With DFT-PBE, we obtain for a 2D slab of Bi2Sb2SeSTe4 (remark: doubtful) an electron affinity (EA) of 3.19 eV.
With HSE06@PBE, we obtain for a 2D slab of BiSb3Se2Te4 (space group Pm) (thickness of 2 layers) an electron affinity (EA) of 4.22 eV.
Calculations on the (0001) surface of corundum-type In2O3 (space group R-3c) (9.7 Å film) with PBEsol+D3(BJ) yield an electron affinity (EA) of 5.15 eV. Experiment gives In2O3 (Ia-3) an electron affinity of 4.5 eV.
With PBEsol+D3(BJ), we obtain for the (110) facet of cubic aluminium nitride (space group F-43m) (d_slab = 9.3 Å) an electron affinity (EA) of 3.10 eV. In the lab, AlN (wurtzite, P63mc) shows an electron affinity of 1.9 eV (298 K).
With DFT-HSE06, we obtain for a 2D slab of GaTiCl6 an electron affinity (EA) of 4.73 eV.
With DFT (LDA), we obtain for the (10-10) surface of wurtzite AlAs (space group P63mc) (10.4 Å film) an electron affinity (EA) of 4.05 eV. When AlAs (zincblende, F-43m) is measured, the electron affinity is 3.5 eV (298 K).
Calculations on the (001) facet of low cristobalite (silicon(IV) oxide) (d_slab = 7.0 Å) with PBE+D3(BJ) yield an electron affinity (EA) of 4.56 eV. Experiment gives SiO2 (phase not stated) an electron affinity of 0.9 eV.
With DFT-PBE, we obtain for the (010) facet of GeSi2N4 (space group P2_1/m) (d_slab = 7.5 Å) an electron affinity (EA) of 4.87 eV.
With DFT-PBE, we obtain for a 2D slab of MoWO6 (space group Pmn2_1) (1-layer slab) (remark: doubtful) an electron affinity (EA) of 6.99 eV.
With MS2, we obtain for a 2D slab of boron monophosphide (BP) (space group P6_3/mmc) (thickness of 3 layers) an electron affinity (EA) of 4.81 eV.
With DFT-PBE, we obtain for a 2D slab of ZrSSe an electron affinity (EA) of 5.11 eV.
With DFT-PBE, we obtain for the (111) facet of antifluorite dilithium oxide (d_slab = 21.4 Å) an electron affinity (EA) of 0.98 eV.